We ran HISS on ordered Cd<sub>0.2</sub>Zn<sub>0.8</sub>S<sub>0.2</sub>Te<sub>0.8</sub> (No. 82) and found that its computed band gap is 2.48 eV.
When BiSbTi<sub>4</sub>O<sub>11</sub> (No. 8) is calculated with r²SCAN, the volume is 12.1 Å³/atom.